Computed values

Q: What does r2SCAN give for Sn diffusion via vacancies in orthorhombic MoN (molybdenum mononitride) [#62] (on the Mo site, paired with a V_Mo, axes b < c < a) (remark: this method missed its lab check; the perfect host can distort, which makes this less sure; a structure wasn't relaxed in its final electronic state)?
A: The extrinsic diffusion activation energy (fixed vacancy concentration) is 1.85 eV.

Task: estimate the PBEsol on r2SCAN geometries result for Be diffusion via vacancies in orthorhombic IrSi (iridium monosilicide) [#62] (replacing silicon, paired with a silicon vacancy, b the shortest and c the longest axis) (remark: the same calculation in r2SCAN missed its lab check).
Answer: extrinsic diffusion activation energy (fixed vacancy concentration) 0.79 eV

Task: estimate the RPBE on r2SCAN geometries result for Au diffusion via vacancies in hexagonal MoP (molybdenum monophosphide) [#187] (occupying the Mo lattice site, associated with a missing Mo atom) (remark: the same calculation in r2SCAN missed its lab check; a structure wasn't relaxed in its final electronic state; a saddle isn't fully relaxed).
Answer: extrinsic diffusion activation energy (fixed vacancy concentration) 3.39 eV

Q: What does optB86b-vdW on r2SCAN geometries give for Sn diffusion via vacancies in hexagonal Ti2AlN [#194] (occupying the Al lattice site, associated with a missing Al atom) (remark: the same calculation in r2SCAN missed its lab check)?
A: The extrinsic diffusion activation energy (fixed vacancy concentration) is 0.46 eV.

Q: What does PBEsol on r2SCAN geometries give for Mn diffusion via vacancies in cubic NbC (columbium carbide) [#225] (occupying the C lattice site, associated with a missing C atom) (remark: the same calculation in r2SCAN missed its lab check; the ideal crystal is unstable in this method)?
A: The extrinsic diffusion activation energy (fixed vacancy concentration) is 1.89 eV.

Q: What does r2SCAN give for Mg diffusion via vacancies in cubic PtAl2 (platinum dialuminide) [#225] (occupying the Al lattice site, associated with a missing Al atom) (remark: this method missed its lab check)?
A: The extrinsic diffusion activation energy (fixed vacancy concentration) is 0.92 eV.

Q: What does PBEsol on r2SCAN geometries give for Rh diffusion via vacancies in cubic HfN (hafnium(III) nitride) [#225] (occupying the Hf lattice site, associated with a missing Hf atom) (remark: the same calculation in r2SCAN missed its lab check)?
A: The extrinsic diffusion activation energy (fixed vacancy concentration) is 2.87 eV.

Task: estimate the r2SCAN result for Ge diffusion via vacancies in tetragonal Ru2Al3 [#139] (occupying the Al lattice site, associated with a missing Al atom) (remark: this method missed its lab check; an upper bound).
Answer: extrinsic diffusion activation energy (fixed vacancy concentration) 0.85 eV

Task: estimate the PBEsol on r2SCAN geometries result for Cr migration by the vacancy mechanism in V2AlC [P63/mmc] (on Al's site, paired with a vacancy of Al) (remark: the same calculation in r2SCAN missed its lab check).
Answer: extrinsic diffusion activation energy (fixed vacancy concentration) 1.10 eV

Q: What does r2SCAN give for Re diffusion via vacancies in orthorhombic TiSi (titanium monosilicide) [#62] (on the Ti site, paired with a V_Ti, axes b < c < a) (remark: this method missed its lab check)?
A: The extrinsic diffusion activation energy (fixed vacancy concentration) is 3.09 eV.

Q: What does r2SCAN give for Pt migration by the vacancy mechanism in Ni2Si [Pnma] (on Ni's site, paired with a vacancy of Ni, axes b < a < c) (remark: this method missed its lab check)?
A: The extrinsic diffusion activation energy (fixed vacancy concentration) is 1.17 eV.

Task: estimate the PBEsol on r2SCAN geometries result for W migration by the vacancy mechanism in OsAl [Pm-3m] (on Al's site, paired with a vacancy of Al) (remark: the same calculation in r2SCAN missed its lab check).
Answer: extrinsic diffusion activation energy (fixed vacancy concentration) 5.42 eV

Q: What does r2SCAN give for Ru migration by the vacancy mechanism in HfC [Fm-3m] (on C's site, paired with a vacancy of C) (remark: this method missed its lab check)?
A: The extrinsic diffusion activation energy (fixed vacancy concentration) is 2.30 eV.

Task: estimate the RPBE on r2SCAN geometries result for Sb diffusion via vacancies in cubic ZrC (zirconium(IV) carbide) [#225] (occupying the Zr lattice site, associated with a missing Zr atom) (remark: the same calculation in r2SCAN missed its lab check; a lower path may be missing).
Answer: extrinsic diffusion activation energy (fixed vacancy concentration) 2.37 eV

Q: What does RPBE on r2SCAN geometries give for Mg diffusion via vacancies in cubic ZrN (zirconium(III) nitride) [#225] (occupying the Zr lattice site, associated with a missing Zr atom) (remark: the same calculation in r2SCAN missed its lab check)?
A: The extrinsic diffusion activation energy (fixed vacancy concentration) is 3.81 eV.

Q: What does PBEsol on r2SCAN geometries give for Re diffusion via vacancies in tetragonal NbAl3 (niobium trialuminide) [#139] (starting from Re_Al + V_Al, lowest-energy pair with Re moved to the Nb site) (remark: the same calculation in r2SCAN missed its lab check; an upper bound)?
A: The extrinsic diffusion activation energy (fixed vacancy concentration) is 0.71 eV.